First-principles data

Ca₂Ge₇O₁₆ (space group P4̄b2), point defect V_O | r²SCAN, against HSE06's band edges | O vacancy's donor level below the conduction-band bottom 2.27 eV | defect's deepest level, from the nearer band edge 2.27 eV
bismuth scandium oxide (space group R3c), point defect V_O | r²SCAN, against HSE06's band edges | O vacancy's donor level below the conduction-band bottom 1.64 eV | defect's deepest level, from the nearer band edge 1.64 eV | defect's acceptor level, above the valence-band top 3.30 eV
YBiO₃ (space group R3c), point defect V_O | r²SCAN, against HSE06's band edges | O vacancy's donor level below the conduction-band bottom 1.77 eV | defect's deepest level, from the nearer band edge 1.77 eV | defect's acceptor level, above the valence-band top 3.04 eV
monoclinic rubidium tantalate, point defect V_O | r²SCAN, against HSE06's band edges | O vacancy's donor level below the conduction-band bottom 1.09 eV | defect's deepest level, from the nearer band edge 1.43 eV
Ca₂MgO₃ (space group P3̄m1), point defect V_O | r²SCAN, against HSE06's band edges | O vacancy's donor level below the conduction-band bottom 1.76 eV | defect's deepest level, from the nearer band edge 2.54 eV
forsterite (Mg2SiO4) (space group Pnma), O vacancy | r²SCAN, against HSE06's band edges | O vacancy's donor level below the conduction-band bottom 3.42 eV | defect's deepest level, from the nearer band edge 3.28 eV
Sr₄Ta₂O₉ (space group P3̄c1), point defect V_O | r²SCAN, against HSE06's band edges | O vacancy's donor level below the conduction-band bottom 1.77 eV | defect's deepest level, from the nearer band edge 2.64 eV | defect's acceptor level, above the valence-band top 5.24 eV
Zn2TiO4 (space group P4322), O vacancy | r²SCAN, against HSE06's band edges | O vacancy's donor level below the conduction-band bottom 1.34 eV | defect's deepest level, from the nearer band edge 1.34 eV